Calculated properties

Crystal; System; Method; Remark; Bond dissociation energy at 0 K [eV]
cleavage of the C2H3F–F bond in gas-phase CHF2CH2; parent molecule: 2,2-difluoroethyl radical; B2GP-PLYP-D3(BJ)//ωB97X-D3(BJ); not checked against measurements; 2.25
gas-phase dissociation BH2(NHtBu) → BH(NHtBu) + H; -; B2GP-PLYP-D3(BJ)//ωB97X-D3(BJ); not checked against measurements; 4.41
the gas-phase dissociation ZrOF2 → ZrOF + F; -; CCSD(T)//ωB97X-D3(BJ); not checked against measurements; 6.51
cleavage of the CBr3–I bond in gas-phase CBr3I; -; B2GP-PLYP-D3(BJ)//ωB97X-D3(BJ); not checked against measurements; 1.69
the gas-phase dissociation MgCpH → MgCp + H; -; B2GP-PLYP-D3(BJ)//ωB97X-D3(BJ); not checked against measurements; 2.93
cleavage of the SnCl3–F bond in gas-phase SnFCl3; -; PBE0-D3(BJ)//ωB97X-D3(BJ); not checked against measurements; 4.42
cleavage of the GaI2–I bond in gas-phase GaI3; -; B2GP-PLYP-D3(BJ)//ωB97X-D3(BJ); not checked against measurements; 2.81
gas-phase dissociation YCl3(NCMe) → YCl2(NCMe) + Cl; NCMe: acetonitrile; B2GP-PLYP-D3(BJ)//ωB97X-D3(BJ); not checked against measurements; 5.27
gas-phase dissociation RuEt(CO) → Ru(CO) + C2H5; -; r2SCAN-D4//ωB97X-D3(BJ); not checked against measurements; 2.37
gas-phase dissociation AlBr3(SMe2) → AlBr3 + Me2S; -; r2SCAN-D4//ωB97X-D3(BJ); not checked against measurements; 1.28
the gas-phase dissociation MoCpH2 → MoH2 + Cp; -; ωB97M-V//ωB97X-D3(BJ); not checked against measurements; 3.50
gas-phase dissociation MoMeF3 → MoMeF2 + F; -; CCSD(T)//ωB97X-D3(BJ); not checked against measurements; 5.06